InP, P-site Ge, defect charge of -1 / DFT-r2SCAN / distance from Ge to In (the 4 nearest In): 2.57 Å / stretching force constant between Ge and In (the 4 nearest In): 7.2 eV/Å²